Crystal & System & Method & Remark & O–H interatomic distance, q = +1 [angstrom] & Oxygen–hydrogen harmonic stretching wavenumber, charge state +1 [cm-1] & Anharmonic ν̃(O–H) stretch, charge state +1 [cm-1] & Harmonic O-D stretching-mode wavenumber in the +1 charge state [cm-1] & Anharmonic fundamental O–²H stretch wavenumber, charge state +1 [cm-1] \\
\hline
aluminum on gallium's site with extra hydrogen near the interface of amorphous SiO$_{2}$ on amorphous InGaZnO$_{4}$, model 2 & at a depth of 2.3 Å in amorphous InGaZnO$_{4}$ from interface 1 & r²SCAN & one site in one model; this method missed its lab check & 0.963 & 3772 & 3591 & 2746 & 2649 \\